DFT results

Hf$_2$Zr$_3$N$_4$ [P-3m1, no. 164] by OFR2 -> density of states N(E) averaged over approximately E$_F$ ± 0.2 eV 0.473 states/eV per atom